Calculated properties

Ge$_3$Si (Pmma, no. 51), Ge-site C (site 1 of 3), 1 in 24 by hybrid DFT (HSE06) → computed largest gap near E$_F$ 0.524 eV, computed HOMO-LUMO gap 0.524 eV
Y$_3$ScO$_6$ (Cmc2$_1$, no. 36) by DSH → computed largest gap near E$_F$ 6.842 eV, computed HOMO-LUMO gap 6.842 eV